DFT results

| compound | space group | case | method | result |
|---|---|---|---|---|
| zincblende indium phosphide | F-43m | N-H pair (N_P–H_i), charge 0, C3v symmetry, atom: the defect's N, with 1 H and 3 In as neighbours | r2SCAN | largest principal self-force constant with all other atoms frozen 37.0 eV/Å²; on-site force constant along the intermediate principal axis (all other atoms fixed) 10.6 eV/Å²; self-force constant along the softest principal axis with the rest of the lattice frozen 10.6 eV/Å² |
| wurtzite AlN | P63mc | B on Al's site next to Ca on Al's site, charge -1, Cs symmetry, atom: the defect's B, with 3 N as neighbours | r2SCAN | largest principal self-force constant with all other atoms frozen 34.8 eV/Å²; on-site force constant along the intermediate principal axis (all other atoms fixed) 22.8 eV/Å²; self-force constant along the softest principal axis with the rest of the lattice frozen 12.6 eV/Å² |
| theta-Al2O3 | C2/m | N on O's site next to Si on Al's site, charge 0, at a 4-fold site of O, Cs symmetry, atom: the defect's Si, with 1 N and 3 O as neighbours | r2SCAN | largest principal self-force constant with all other atoms frozen 46.3 eV/Å²; on-site force constant along the intermediate principal axis (all other atoms fixed) 41.3 eV/Å²; self-force constant along the softest principal axis with the rest of the lattice frozen 34.4 eV/Å² |
| zincblende gallium arsenide | - | N-Sn pair (N_As–Sn_Ga), charge -1, C3v symmetry, atom: the defect's N, with 3 Ga as neighbours | r2SCAN | largest principal self-force constant with all other atoms frozen 17.4 eV/Å²; on-site force constant along the intermediate principal axis (all other atoms fixed) 17.3 eV/Å²; self-force constant along the softest principal axis with the rest of the lattice frozen 1.54 eV/Å² |
| wurtzite gallium nitride | P63mc | Li-P pair (Li_Ga–P_N), charge -2, C3v symmetry, atom: the defect's Li, with 3 N and 1 P as neighbours | r2SCAN | largest principal self-force constant with all other atoms frozen 7.46 eV/Å²; on-site force constant along the intermediate principal axis (all other atoms fixed) 6.33 eV/Å²; self-force constant along the softest principal axis with the rest of the lattice frozen 6.16 eV/Å² |
| cubic aluminum arsenide | - | C-H pair (C_As–H_i), charge 0, C3v symmetry, atom: the defect's H, with 1 C as neighbours | r2SCAN | largest principal self-force constant with all other atoms frozen 25.0 eV/Å²; on-site force constant along the intermediate principal axis (all other atoms fixed) 1.30 eV/Å²; self-force constant along the softest principal axis with the rest of the lattice frozen 1.24 eV/Å²; harmonic zero-point energy difference (H minus D) 66 meV |
| ordered Hf0.5Zr0.5O2 | Pc | N-Y pair (N_O–Y_Zr), polar orthorhombic phase, Hf and Zr in alternate (001) planes, charge 0, at a 3-fold site of O, C1 symmetry, atom: the defect's N, with 1 O, 2 Hf, 1 Y and 1 Zr as neighbours | r2SCAN | largest principal self-force constant with all other atoms frozen 25.7 eV/Å²; on-site force constant along the intermediate principal axis (all other atoms fixed) 13.8 eV/Å²; self-force constant along the softest principal axis with the rest of the lattice frozen 8.95 eV/Å² |
| monoclinic ZrO2 | P21/c | F on O's site next to Si on Zr's site, charge +1, at a 3-fold site of O, C1 symmetry, atom: the defect's F, with 2 Zr, 2 O and 1 Si as neighbours | r2SCAN | largest principal self-force constant with all other atoms frozen 9.03 eV/Å²; on-site force constant along the intermediate principal axis (all other atoms fixed) 7.98 eV/Å²; self-force constant along the softest principal axis with the rest of the lattice frozen 2.80 eV/Å² |